Q: What does transition-state theory on rev-vdW-DF2//r²SCAN+rVV10 give for the reaction MoOF4 → MoOF3* + F* on bare Co(0001) slab (0.84 nm² surface unit cell, gas-phase pressure of 10 Pa) (remark: this method missed its lab check on sticking probabilities; no saddle was found; the adsorbed molecule has a nearly broken bond)?
A: The log10 of the forward rate per site in s⁻¹, ignoring the reverse reaction (250 °C) is 4.2.

Q: What does GGA-PBEsol give for the In monomer on monolayer MoS2 (prior to any reaction with the substrate) (remark: the same calculation in r2SCAN+rVV10 missed its lab check)?
A: The binding energy against the free atom (positive if bound) is 1.30 eV.

Q: What does PBEsol + Boltzmann transport with a constant mean free path give for Hf3 Ni7 (P-1) (r²SCAN geometry, a < b < c setting) (remark: the same calculation in r2SCAN missed its lab check)?
A: The apparent carrier density from the size of the mean Hall coefficient at 295 K is 5.16 ×10²² cm⁻³ and the Hall mobility at 295 K per nm of mean free path is 0.573 cm²/(V s).

Task: estimate the RPBE//rev-vdW-DF2 result for the reaction Rh(CH2CHCH2)3* → Rh(CH2CHCH2)2* + CH2CHCH2* on Rh(111) precovered with 5.1 H per nm² (1.57 nm² cell) (remark: any barrier to entering the layer is left out; only an estimate, as no saddle converged).
Answer: energy of the transition state relative to the gas-phase reactant 0.42 eV

Task: estimate the a collision-limit estimate on CCSD(T)//PBE0-D3(BJ) result for the gas-phase reaction MoO2(Me-amd)2 → MoO(Me-amd)2 + O (Me-amd: N,N'-dimethylacetamidinato) (remark: not checked against measurements).
Answer: log10 of an upper bound on the high-pressure rate constant in s⁻¹ (200 °C) -38.2, log10 of an upper bound on the high-pressure rate constant in s⁻¹ (300 °C) -28.6 and log10 of an upper bound on the high-pressure rate constant in s⁻¹ (400 °C) -21.9

Q: What does r²SCAN+rVV10 give for 1T-HfS2 monolayer, free-standing, with adjacent upper-face and lower-face S vacancies at minimum separation and one Co atom (transition state for permeation through the layer) (remark: the spin state depends on the k-mesh)?
A: The Hirshfeld moment of Co is 1.27 μB and the net spin moment is 1 μB.

Task: estimate the optB88-vdW//rev-vdW-DF2 result for Mo(NH2)Br* decomposition to Mo(NH)Br* + H* over Mo/N-terminated β-Mo2N(001) (remark: this method puts whole depositions too far uphill; the program warned about an electronic state).
Answer: reaction energy (each species adsorbed separately) 0.01 eV

Task: estimate the transition-state theory on r²SCAN+rVV10 (no better than guessing on published processes) result for the initial uptake of dichlorobis(cyclopentadienyl)hafnium with no inhibitor on amorphous Si3N4 with 4.3 NH2 and 4.3 NH per 100 Å² versus amorphous SiO2 with 4.1 OH per 100 Å² (precursor pressure of 10 Pa) (remark: this method missed its lab check on sticking probabilities; first steps on ideal surfaces, not a film's selectivity; one patch of a glass that a learned potential made; the reference surface relaxed to a lower form; the slab has a lower form; this approach missed its lab check on selectivity; uptake on SiO2 may be too low).
Answer: log10 of the uptake rate on Si3N4 over that on SiO2 (250 °C) -4.2 and log10 of the uptake rate on Si3N4 over that on SiO2 (350 °C) -3.1

Q: What does HSE06 on r²SCAN geometries give for a Ga atom (bonded to 4 O; 3.99 Å from the defect) at interstitial H (charge +1; as a hydroxyl; nearest metals Zn at 2.4 Å, In at 2.5 Å, Zn at 2.6 Å, In at 2.7 Å and Ga at 3.0 Å) in amorphous InGaZnO_x (In/Ga/Zn molar ratio 4/2/3) (remark: such values missed their lab check; a learned potential made the glass; the sign means little, as η is near 1)?
A: The quadrupole coupling C_Q of ⁷¹Ga is 5.9 MHz.

Task: estimate the r²SCAN result for the fcc Cu(111) / Mo-terminated A15 Mo3Si(001) junction (stack order bottom → top, 17:4 coincidence-lattice match, strained by at most 1.9%, twist angle 7° between consecutive crystals' close-packed rows) (remark: this method missed its lab check; an idealized interface; a lower structure may exist).
Answer: work of adhesion (between the lower Cu and the upper Mo3Si) 3.56 J/m²

Q: What does r²SCAN+rVV10 give for free-standing α-Al2O3 in the corundum structure (R-3c, (01-12) slab, thickness = 7 cation layers) (Miller indices referred to a 4.8 × 4.8 × 13.0 Å cell, clean surface) (remark: not checked against measurements)?
A: The mean cation Bader charge in cation layer 7 (counted from the face with the higher vacuum level) is 2.50 e.

Q: What does r²SCAN+rVV10 give for H* on clean Si(100) (asymmetric-dimer p(2×2) phase) (adsorbate density 0.85 nm^-2) (remark: this method missed its lab check)?
A: The adsorption energy (negative if bound) is -3.29 eV and the adsorption energy (against half a free H2 molecule) is -0.96 eV.

Q: What does GGA-PBEsol give for Ga1 Mg2 (P-62c) (relaxed using the r2SCAN functional)?
A: The product ρλ of resistivity and mean free path (constant mean free path, along a) is 20.3 ×10⁻¹⁶ Ω m², the product ρλ of resistivity and mean free path (constant mean free path, along c) is 13.2 ×10⁻¹⁶ Ω m² and the product ρλ of resistivity and mean free path (constant mean free path, from the conductivity's mean over directions) is 17.2 ×10⁻¹⁶ Ω m².

Task: estimate the RPBE//rev-vdW-DF2 result for CH3CH2CH2* dissociation to CH3CHCH2* + H* on the CoSi(100) surface exposing both Co and Si.
Answer: activation barrier from the adsorbed reactant 0.75 eV

Q: What does HSE06 + one-dimensional multiphonon theory give for Ru on Zr's site in monoclinic ZrO2 (P21/c) (net spin 2 μB at charge 0 and 1 μB at charge -1) (remark: such values missed their lab check badly, and real capture can be far faster)?
A: The direct multiphonon capture cross-section at 300 K (electron capture at charge 0) is 3.5e-21 cm², the direct multiphonon capture cross-section at 150 K (electron capture at charge 0) is 1.2e-21 cm², the direct multiphonon capture cross-section at 450 K (electron capture at charge 0) is 1.8e-20 cm², the direct multiphonon capture coefficient at 300 K (electron capture at charge 0) is 2.3e-14 cm³/s and the activation energy of the capture cross-section near 300 K (electron capture at charge 0) is 0.08 eV.

Task: estimate the optB88-vdW//rev-vdW-DF2 result for the reaction W((CH3)3CN)2(N(CH3)2)2* → W((CH3)3CN)2(N(CH3)2)* + N(CH3)2* on W(110) (remark: the same calculation in rev-vdW-DF2 missed its lab check).
Answer: activation barrier from the adsorbed reactant 0.20 eV and energy of the transition state relative to the gas-phase reactant -4.41 eV